{"compound": "hexagonal NaSrAt₃", "space_group": "#194", "system": "under an applied pressure of 3 GPa", "method": "r²SCAN+D3(BJ)-ATM", "lowest optical phonon at the zone centre (negative if imaginary) [cm⁻¹]": -71.41, "mean electronic relative permittivity": 4.048, "long-wavelength refractive index (mean over directions)": 2.012, "birefringence (extraordinary less ordinary index)": -0.088}
{"compound": "monoclinic TaGeSi", "space_group": "#12", "method": "DFT-HSE06", "remark": "doubtful: it includes the strain energy of another functional's geometry", "formation energy [eV per atom]": -0.32}
{"compound": "hexagonal Zr₃MoC₂N₂", "space_group": "#187", "method": "DFT-PBEsol", "formation energy [eV per atom]": -1.17}
{"compound": "rhombohedral InGa₅Sb₆", "space_group": "#146", "system": "under biaxial strain of -2% in the (0001) plane", "method": "DFT-r2SCAN", "lowest optical phonon at the zone centre (negative if imaginary) [cm⁻¹]": 38.99}